Formula & Symmetry & System & Theory & Remark & Result \\
\hline
the gas-phase reaction GaMe2(dmp) → GaMe2 + dmp & - & dmp: 3-dimethylaminopropyl & a collision-limit estimate on r2SCAN-D4//PBE0-D3(BJ) & not checked against measurements & log10 of an upper bound on the high-pressure rate constant in s⁻¹ at 200 °C -17.2; log10 of an upper bound on the high-pressure rate constant in s⁻¹ at 300 °C -10.6; log10 of an upper bound on the high-pressure rate constant in s⁻¹ at 400 °C -5.9 \\
Ir(cyclo[C(CH2)CHCHCHCH])(chd) adsorbed on Ir(211) & - & chd: 1,3-cyclohexadiene & rev-vdW-DF2 & a pose with a barely broken bond is lower; some starts fell apart, so it may be short-lived & Bader charge on the adsorbate (net) -0.28 e; adsorption-induced work function change at a coverage of one adsorbate per 1.82 nm² -1.03 eV; highest harmonic wavenumber of the adsorbate 3095 cm^-1 \\
bare Mo(110) & - & etch step HF(g) → F (on 3 Mo) + H (on 3 Mo) (HF breaking its H-F bond), 1.12 nm² cell & rev-vdW-DF2//r2SCAN+rVV10 & not checked against measurements & adsorption energy of the reactant in the initial state, negative when bound -0.31 eV; energy change from the separated reactants to the product -1.97 eV \\
AlSb & F-43m & As on Sb's site, neutral & r2SCAN meta-GGA & - & nearest-neighbor As–Al distance (4 Al atoms) 2.52 Å; radial force constant k$_r$ between As and each of its 4 nearest Al neighbours 4.5 eV/Å² \\
dissociation of adsorbed CH$_3$CH(CH$_2$)NCH into adsorbed CH$_3$CH(CH)NCH and H on the Al/Co-terminated CoAl(110) surface & - & - & harmonic transition-state theory on optB88-vdW//rev-vdW-DF2 & the same calculation in rev-vdW-DF2 missed its lab check on barriers & log10(k$_f$/s⁻¹) at 200 °C 7.5; log10(k$_f$/s⁻¹) at 300 °C 8.5; log10(k$_f$/s⁻¹) at 400 °C 9.2; common logarithm of the rate constant of the back reaction in s⁻¹ per site, at 300 °C and unit coverages 8.3 \\
first transition state for Hf–O bond cleavage in Hf(OH)$_2$F-OHf(OH)$_3$ (HfO$_2$ cluster model) by HCl in water & - & 3 further explicit waters, etchant at 1 mol/L, its parts already together, a path on which the metal first binds the new group; at this point: Hf-Cl forms & B3LYP-D4/C-PCM & - & Hf–O distance to the leaving group 2.123 Å; absolute value of the imaginary frequency 45 cm^-1; Hf-Cl distance (forming bond) 3.410 Å; angle between the incoming and leaving groups at the reaction center 75 deg \\
S + Ga system (two neutral atoms in free space) & - & lowest electronic state found, the interaction energy over the bare nuclei's repulsion & scalar-relativistic r2SCAN & not checked against measurements & screening function χ at an internuclear separation of 0.5 Å 0.0680; screening function χ at an internuclear separation of 0.6 Å 0.0453; screening function χ at an internuclear separation of 0.7 Å 0.0296; screening function χ at an internuclear separation of 0.8 Å 0.0199; screening function χ at an internuclear separation of 0.9 Å 0.0139; screening function χ at an internuclear separation of 1 Å 0.00985 \\
SiH$_2$I* → SiHI* + H* step on the Si-terminated IrSi(011) slab (axes b < a < c) & - & - & rev-vdW-DF2 & not checked against measurements & reaction energy at infinite separation of the adsorbed species -0.26 eV \\
SiO$_2$ glass with six Si atoms per OH group (represented by Si$_{36}$O$_{75}$H$_6$) & - & reaction Si-OH + HCl → Si-Cl + H2O of one molecule with one Si-OH bond, at one 1.62 Å bond picked as typical, with the attacked Si bonded to 4 O, and the leaving O to 1 H and 1 Si at an angle of 114° to the bond & transition-state theory on r2SCAN+rVV10 & not checked against measurements; the glass is a bond-switching model; may be several orders of magnitude too high; the highest of 2 saddles; no tunnelling or back reaction & log10(k/s⁻¹) at 25 °C, with the molecule already next to the bond -12.8; log10(r/s⁻¹) for the per-bond rate r at 25 °C and an equilibrium gas pressure of 1 bar -13.0 \\
bare W(110) & - & HfCl4 adsorbed on a full inhibitor layer of diethyl sulfide (bound by Et2S → C2H5S* + C2H5*; 2.7 per nm²), less one molecule per cell,, 1.48 nm² cell & r2SCAN+rVV10 & - & shortest Hf–W distance between the molecule and the surface (Hf in the molecule, W in the surface) 3.17 Å; shortest Cl–W distance between the molecule and the surface (Cl in the molecule, W in the surface) 2.55 Å; vertical position of the precursor's Hf atom relative to the topmost non-hydrogen atom of the unperturbed layer, positive above -1.6 Å; net Bader charge on the adsorbed molecule -0.73 e \\
clean (0001) facet of Ru & - & reaction [C6H17N2Si]* + Hf(NEtMe)4 → NEtMe* + [C6H17N2Si]Hf(NEtMe)3* (Hf(NEtMe)4 = tetrakis(ethylmethylamido)hafnium) at a full inhibitor layer of bis(dimethylamino)dimethylsilane (bound by SiMe2(NMe2)2 → SiC6H17N2* + ½ H2; 1.9 per nm²), less one molecule per cell,, 1.57 nm² cell, gas at 10 Pa & transition-state theory on rev-vdW-DF2//r2SCAN+rVV10 & not checked against measurements; from a constrained structure, not a true saddle; with estimated vibrations & lg(k/s⁻¹) for the reaction starting from the adsorbed state, 250 °C -15.2 \\
GaF3(01-12) with one added GaF3 unit & - & reaction GaCl2* + F* + HCl(g) → GaCl3* + HF(g) at the added Ga atom (originally bonded to 6 F), 2.01 nm² cell & rev-vdW-DF2//r2SCAN+rVV10 & not checked against measurements & reaction energy of ligand uptake -0.10 eV \\
electron-impact ion-pair formation from gas-phase CF$_3$CF$_2$CHF$_2$ yielding CHF$_2$CF$_2$⁺ and CF$_3$⁻ & - & parent molecule: 1,1,1,2,2,3,3-heptafluoropropane & PBE0-D3(BJ)//ωB97X-D3(BJ) & not checked against measurements & 0 K thermochemical limit for the reaction 11.18 eV \\
gas-phase dissociative electron attachment e⁻ + PdCp → Pd + Cp⁻ & - & - & CCSD(T)//ωB97X-D3(BJ) & not checked against measurements; a structure keeps a stray imaginary mode & 0 K thermochemical limit for the reaction 0.17 eV \\
dissociative electron attachment to gas-phase CFBrI yielding I⁻ and CFBr & - & - & r2SCAN-D4//ωB97X-D3(BJ) & not checked against measurements & 0 K thermochemical limit for the reaction -1.46 eV \\
SnCl$_4$ on bare TiO$_2$ anatase (101) & - & coverage 0.86 per nm², intact & r2SCAN+rVV10 & - & distortion energy of the surface on adsorption 0.86 eV; distortion energy of the adsorbate, E$_{dist}$,ads 1.08 eV; adsorbate-surface interaction energy E$_{int}$ at the adsorbed geometry -3.54 eV; E$_c$^nl contribution to E$_{ads}$ -0.53 eV; adsorption-induced change in zero-point energy 0.03 eV; highest harmonic vibrational frequency of the adsorbate 386 cm^-1 \\
the aqueous cleavage of the Si-Ge bond of Si(OSiH3)2(GeH3)-GeH3 (a cluster model of SiGe under its native oxide) by HF2⁻ & - & 3 further explicit waters, etchant at 1 mol/L, associative path & LC-ωPBE-D3(BJ)/SMD//B3LYP-D4 & this method missed its lab check; ωB97M-V's barriers for Ge and SiGe are far above those from measured etch rates & activation free energy at 25 °C (largest rise from the reactants or any earlier minimum) 64.7 kJ/mol; per-bond log10 TST rate (rate in s⁻¹) for 1 M etchant at T = 25 °C 1.5 \\
Si(110)-Cl surface & - & reaction SiCl2(g) + Cl* → SiCl3* (insertion in a surface bond) at a surface Si atom, 1.25 nm² cell & transition-state theory on ωB97M-V//r2SCAN+rVV10 & not checked against measurements; includes the strain of a crowded layer & log₁₀ of the first-order rate constant for reaction from the adsorbed state, in s⁻¹, at 800 °C 4.3; log₁₀ of the first-order rate constant for reaction from the adsorbed state, in s⁻¹, at 1000 °C 5.4 \\
Rh & Fm-3m & in tension along [210], other stresses relaxed & r2SCAN meta-GGA & - & separation of the neighboring rhodium atoms pulled apart most under tensile loading to 0% strain 2.687 Å; separation of the neighboring rhodium atoms pulled apart most under tensile loading to 1% strain 2.709 Å; separation of the neighboring rhodium atoms pulled apart most under tensile loading to 2.5% strain 2.743 Å; separation of the neighboring rhodium atoms pulled apart most under tensile loading to 5% strain 2.801 Å; separation of the neighboring rhodium atoms pulled apart most under tensile loading to 7.5% strain 2.864 Å; separation of the neighboring rhodium atoms pulled apart most under tensile loading to 8.8% strain 2.899 Å \\
gaseous ReO2⁺ & - & triplet, cation of: rhenium dioxide & PBE0-D3(BJ)//ωB97X-D3(BJ) & the singlet is spin-contaminated, so the true gap may differ much; a ground state's spin is unsure & relative electronic energy of the singlet (triplet = 0) 0.15 eV \\
RuAl & Pm$\bar{3}$m & freestanding 0.75-nm-thick (100)-oriented thin film, 5 atomic layers, both faces Al-terminated, with 5.6 O atoms/nm² adsorbed in an ordered layer on the top face & r2SCAN meta-GGA & - & O height above the topmost atom of the film 0.88 Å; smallest O adatom–Al nearest-neighbour separation 1.83 Å \\
bare TiN(100) & - & reaction [C4H9O3P]H* + Hf(NMe2)4 → [C4H9O3P]Hf(NMe2)3* + HNMe2 (Hf(NMe2)4 = tetrakis(dimethylamido)hafnium) at a full inhibitor layer of butylphosphonic acid (bound by BuPO3H2 → PC4H10O3* + ½ H2; 5.6 per nm²), 1.78 nm² cell & rev-vdW-DF2//r2SCAN+rVV10 & not checked against measurements; from a constrained structure, not a true saddle & apparent barrier (transition state vs. separated reactants) 6.56 eV \\
hydroxylated (0001) surface of α-Al$_2$O$_3$ with a bridging OH density of 15.3 nm⁻² & - & C atom (in C10H14IrO4; bonded to 3 H and C; one of 4 alike) of the adsorbed product of the step O-H* + Ir(acac)3 → O-Ir(acac)2* + Hacac, coverage 0.73 per nm² & r2SCAN on r2SCAN+rVV10 geometries & the product may have lower forms & Q$_{Bader}$ of C (ground state) 0.01 e; C Bader charge (core-hole state, incl. hole charge) -1.11 e; number of electrons gained by the adsorbate on core-hole formation from Bader analysis, which overestimates the charge transfer 0.16; spread of initial-state C 1s binding-energy shifts over like sites (maximum minus minimum) 0.47 eV \\
aqueous cleavage of the Ti-N bond of Ti(OOH)(OH)2-NHTi(OH)3 (a cluster model of titanium nitride in peroxide) by HF with H3O⁺ & - & 3 further explicit waters, etchant at 1 mol/L, its parts already together, a path on which the metal first binds the new group & PBE0-D3(BJ)/SMD//B3LYP-D4 & this method missed its lab check; includes the metal's uptake of water; the metal may hold too few waters; forms with a further bridge, which can be much lower, were left out & G(reactant complex) − G(separated reactants) at 25 °C -17.8 kJ/mol; Gibbs free energy difference ΔG at 25 °C of transition state 1 (Ti-F formation accompanied by H transfer) with respect to the sum of the isolated reactants 5.4 kJ/mol; ΔG(INT) relative to isolated reactants (bond unbroken, new metal-bound group other than H₂O, T = 25 °C) -49.3 kJ/mol; G$_{rel}$ of the product complex (25 °C, reference: infinitely separated reactants) -90.1 kJ/mol \\